First-principles data

Within optPBE-vdW, neutral antisite Ca on the Pt sublattice in Ca3Pt2Ga9 in C2/m (28-atom cell, chemical potentials of the pure elements) (remark: doubtful: it includes the strain energy of another functional's geometry) is found to have a ΔE_f of 1.79 eV.

Within GGA-PBEsol, neutral Li in an interstitial position in Sr2BeP2 in Cmc21 (30-atom cell, chemical potentials of the pure elements) is found to have a ΔE_f of 0.00 eV.

A neutral Zn vacancy (site 1 of 6) in CdZn3O4 in Pm (32-atom cell, chemical potentials of the pure elements) was studied in r²SCAN, where its ΔE_f equals 6.20 eV.

Within GGA-PBEsol, a neutral Si vacancy in MoIrSi in Pnma (24-atom cell, from the pure elements) is found to have a ΔE_f of 3.35 eV.